Calculated properties

r²SCAN gives a (1 1 0)-oriented surface of FePt2Hg in P4/mmm, tetragonal (8.1 Å film) (remark: doubtful: differences from other cells or methods may come from unequal k-meshes, smearings or other settings) a highest spin magnetic moment among all atomic sites of 3.428 Bohr magnetons.
HSE gives the point defect Ge(In) (q = 0) (site 2 of 3) in GeIn3SbSe7 in P3m1, trigonal (36-atom cell) a highest spin magnetic moment among all atomic sites of 0.146 Bohr magnetons.
r²SCAN+rVV10 gives a 2D form of MnPS3 (manganese thiophosphate) in C2/m, monoclinic (2 layers) (remark: not the ground state) a highest spin magnetic moment among all atomic sites of 4.423 Bohr magnetons.
PBE+U predicts that Li2CrF6 in P4_2/mnm, tetragonal has a highest spin magnetic moment among all atomic sites of 1.895 Bohr magnetons.
GGA-PBEsol predicts that Cd2Mn3Te5 in R3m, rhombohedral (remark: not the ground state) has a highest spin magnetic moment among all atomic sites of 4.309 Bohr magnetons.
DFT-LDA predicts that CdCl2-type nickel dichloride (under -4.5% of biaxial strain in the (0001) plane) has a highest spin magnetic moment among all atomic sites of 1.388 Bohr magnetons. When unstrained NiCl2 (CdCl2 type, R-3m) is measured, the ordered moment is 2.11 μB (for Ni).
r²SCAN gives a (0 0 1)-oriented surface of FeTaO4 (iron orthotantalate) in P2_1/c, monoclinic (7.6 Å film) (remark: not the ground state) a highest spin magnetic moment among all atomic sites of 4.143 Bohr magnetons.
GGA-PBE predicts that K2MgMnF6 in C2/m, monoclinic has a highest spin magnetic moment among all atomic sites of 4.189 Bohr magnetons.